compound  symmetry  case  method  remark  result
O8 Pb2 Zr3  C2/m  -  HSE06  -  calculated band gap 4.5 eV
C7H5P  Pc  +1% uniaxial strain along [010]  LDA  doubtful: the cell may not be fully relaxed  calculated smallest direct gap 3.258 eV